* one aluminum atom incorporated on the silicon sublattice of CoSi at 0.6 Å below the Co/Si-terminated (100) face: RPBE on rescaled rev-vdW-DF2 geometries (remark: the same calculation in rev-vdW-DF2 missed its lab check on pure metals) seg. energy (ref. like site at depth 4.4 Å, negative favors this site) 0.04 eV
* Cu (Fm-3m), B occupying an interstitial site at a (111) extrinsic fault: RPBE on r2SCAN geometries (remark: not checked against measurements) E_seg at the most favorable fault site, negative for attraction to the fault -0.065 eV